Simulation summary

formula	space group	system	theory	remark	result
PdMn<sub>2</sub>O<sub>6</sub>	#162	-	r2SCAN+U+rVV10	-	rms vibrational amplitude of manganese in the c direction at 298 K 0.089 Å; rms displacement of Mn perpendicular to c at 298 K 0.054 Å; rms vibrational amplitude of palladium in the c direction at 298 K 0.085 Å; rms displacement of Pd perpendicular to c at 298 K 0.051 Å; rms vibrational amplitude of oxygen in the c direction at 298 K 0.090 Å; rms displacement of O perpendicular to c at 298 K 0.069 Å
RhNaK<sub>2</sub>F<sub>6</sub>	#225	-	DFT-r2SCAN	-	closest Rh–F contact distance 1.98 Å; closest Na–F contact distance 2.19 Å; closest K–F contact distance 2.95 Å
HgAg<sub>2</sub>GeS<sub>4</sub>	#121	-	r2SCAN + spin-orbit coupling	The undoped crystal's own electrons and holes change the coefficient by 10 μV/K or more up to 10¹⁸ per cm³ at 600 K and up to 10¹⁹ at 900 K, and the second set's often at heavier doping and lower temperature too. Those values, of which some even have their sign reversed, hang on the gap, and on giving electrons and holes the same relaxation time. r2SCAN usually makes a gap too narrow. HSE06 gives these bands a gap of 1.22 eV	σ/τ (undoped, 300 K) 5.9e-05 ×10¹⁸ per Ω m s; σ/τ (undoped, 600 K) 0.034 ×10¹⁸ per Ω m s; σ/τ (undoped, 900 K) 0.36 ×10¹⁸ per Ω m s
Au2P3	C2/m	electrons	HSE06 + spin-orbit coupling	-	highest power factor normalised by the relaxation time at 300 K 1.6 ×10¹⁰ W/(m K² s); highest power factor normalised by the relaxation time at 600 K 5.1 ×10¹⁰ W/(m K² s); highest power factor normalised by the relaxation time at 900 K 15 ×10¹⁰ W/(m K² s)
InYSe<sub>3</sub>	#156	-	r2SCAN and r2SCAN+rVV10	-	maximum polar-mode LO frequency ω<sub>LO</sub> 266 cm-1
GeSbTe<sub>3</sub>	#160	-	DFT-r2SCAN	-	ħω_p,a 4.0 eV; Drude plasma energy ħω_p in the c direction 2.5 eV
Y<sub>4</sub>Na<sub>5</sub>Si<sub>4</sub>O<sub>16</sub>F	#82	mobile holes (h⁺)	r2SCAN + spin-orbit coupling	The holes are so heavy that they may hop rather than move in bands, which the calculation assumes	S at carrier concentration 1e+18 cm⁻³ and T = 300 K 774 uV/K; S at carrier concentration 1e+19 cm⁻³ and T = 300 K 576 uV/K; S at carrier concentration 1e+20 cm⁻³ and T = 300 K 379 uV/K; S at carrier concentration 1e+21 cm⁻³ and T = 300 K 192 uV/K
PrZr$_{3}$F$_{15}$	R3m	-	DFT-r2SCAN	4f levels left out	calculated E<sub>g</sub> (direct) 6.78 eV
monoclinic InPO<sub>4</sub>·2H<sub>2</sub>O	-	-	DFT-r2SCAN	without LO-TO splitting	highest phonon wavenumber at q = 0 (without LO–TO splitting) 3447 cm-1
brannerite-type V<sub>2</sub>CuO<sub>6</sub>	#12	-	r2SCAN and HSE06	-	static relative permittivity 14
swedenborgite (Be<sub>4</sub>NaSbO<sub>7</sub>)	-	-	DFT-r2SCAN	-	elastic constant C<sub>11</sub> 378 GPa; elastic constant C<sub>12</sub> 117 GPa; elastic constant C<sub>13</sub> 102 GPa; elastic constant C<sub>33</sub> 393 GPa; elastic constant C<sub>44</sub> 115 GPa
Na5Dy4Si4O16F	I-4	-	DFT-r2SCAN	-	electronic part of the relative permittivity (ε<sub>el</sub>) 2.97; ionic contribution to the dielectric constant 8.38; index of refraction (n) 1.72; birefringence Δn 0.014; below-bandgap Fresnel reflectance 0.070; electronic polarizability 34.0 Å³ per formula unit